Calculated properties

## Pd5Ag in Cmmm, (010) surface, 11.7 Å film
DFT-HSE06 results
remark: doubtful: it includes the strain energy of another functional's geometry
E<sub>surf</sub>: 1.5 J m-2

## La3In2Ga2 in C2/m, (010) surface, 4.1 Å film
PET-OMat-S (machine-learned potential) results
E<sub>surf</sub>: 0.8 J m-2